DFT results

A self-trapped electron in Ag3Sn2Si3P6 (I-43m) was studied in r2SCAN (remark: no self-trapped carrier was found), where its trapping energy E<sub>trap</sub> equals 0.00 eV.